We ran DFT (r2SCAN) on Ba$_2$TaNO$_3$ (Cmcm, No. 63) (remark: doubtful) and found that its directionally averaged hole effective mass (harmonic mean) is 0.508 m₀.
When CaPbCdO$_2$I$_2$ (Cm, No. 8) is calculated with hybrid DFT (HSE06) (remark: doubtful), the directionally averaged hole effective mass (harmonic mean) is 1.454 m₀.
We ran r2SCAN+SOC on lithium indium gallium selenide (Li$_2$InGaSe$_4$) (I$\bar{4}$2m, No. 121) and found that its directionally averaged hole effective mass (harmonic mean) is 0.462 m₀.
When scandium gallium aluminum nitride (Sc$_2$GaAlN$_4$) (P4/mmm, No. 123) is calculated with DFT (PBEsol), the directionally averaged hole effective mass (harmonic mean) is 0.252 m₀, the polycrystalline shear modulus in the Voigt-Reuss-Hill approximation is 159.0 GPa, the Hill-averaged Young's modulus is 383.6 GPa, the elastic stiffness constant C$_{11}$ is 461.4 GPa and the elastic stiffness constant C$_{12}$ is 66.84 GPa.